{"compound": "Zr3Se4", "space_group": "C2/m", "system": "(110) face, 10.4 Å film", "method": "vdW-DF3-opt2", "remark": "doubtful: it includes the strain energy of another functional's geometry", "γ_surf [J/m²]": 0.97}
{"compound": "GaRh4Sc3", "space_group": "R-3m", "system": "Cd_Ga, 1 in 4", "method": "DFT (PBEsol)", "DOS within ~0.4 eV of EF [states/eV per atom]": 0.303}
{"compound": "Bi2FeGd6", "space_group": "P-62m", "system": "Sb_Bi, 1 in 6", "method": "r2SCAN meta-GGA", "substitution energy E_sub [eV]": -0.56}
{"compound": "NbScMg2O6", "space_group": "R3", "system": "S_O (site 1 of 2), 1 in 24", "method": "DD-r2SCANH", "computed largest spacing between adjacent energy levels near the Fermi level [eV]": 4.978, "computed ε(lowest unoccupied) − ε(highest occupied) [eV]": 4.978}